Mo2V2Ge3Si5 (space group No. 38), substitutional zirconium on the vanadium site (Zr_V) (next to 3 Ge and 7 Si), 1 in 6 / LDA / DOS near EF (about ±0.4 eV) 0.355 states/eV per atom
Pd3S (space group No. 63), substitutional antimony on the palladium site (SbPd) (10-fold site), 4.17% Sb / HISS / DOS near EF (about ±0.4 eV) 0.286 states/eV per atom